DFT-r2SCAN run on Ti5Si3 (space group P63/mcm, no. 193), vacancy-mediated migration of Cr, substitutional on the Ti site, paired with V_Ti finished: local magnetic moment on Cr in the transition state = 3.23 μB, saddle-point relaxation volume = 2.2 Å³, minimum Cr-Si distance at the transition state = 2.31 Å, minimum Cr-Ti distance at the transition state = 2.61 Å